{"formula": "LaMnSiN", "sg": "P4/nmm", "case": "uniaxially strained by -1.2% along [001]", "xc": "DFT-PBEsol", "E_strain [meV/atom]": 1.641, "uniaxial stress (+ tensile, − compressive) [GPa]": -2.862}
{"formula": "ZrS", "sg": "P4/nmm", "case": "+3% biaxial strain in the (110) plane, other dimensions held", "xc": "GFN1-xTB (tight binding)", "near-Fermi-level density of states (DOS, window half-width ≈ 0.2 eV) [states/eV per atom]": 4.261, "mean magnitude of the group velocity on the Fermi surface [10⁵ m/s]": 0.682, "E_strain [meV/atom]": 17.27, "mean biaxial stress (tension positive) [GPa]": 2.829}
{"formula": "Pb2RuBiO6", "sg": "Fm-3m", "xc": "AM05", "theoretical E_gap [eV]": 0.0}
{"formula": "Ca2Ir4ZnSi3", "sg": "P-4m2", "xc": "N12-SX", "near-Fermi-level density of states (DOS, window half-width ≈ 0.2 eV) [states/eV per atom]": 0.232}
{"formula": "Sc4In3N7", "sg": "I4/mmm", "case": "at a pressure of 3 GPa", "xc": "DFT (LDA)", "hole effective mass (harmonic mean over directions) [m0]": 0.488}
{"formula": "Ti2Si5C7", "sg": "R3m", "case": "(0001) biaxial strain, ε = -1.5%", "xc": "DFT-HSE06", "theoretical E_gap [eV]": 1.6}
{"formula": "CeGa", "sg": "Cmcm", "case": "(001)-plane biaxial strain: +2%, cell clamped out of plane", "xc": "DFT-PBEsol", "total magnetic moment per atom [μB/atom]": 0.5}
{"formula": "C2H9N4O4P", "sg": "Cc", "case": "at a pressure of 3 GPa", "xc": "r2SCAN+D3(BJ)", "remark": "doubtful", "electron effective mass m* [m0]": 3.82}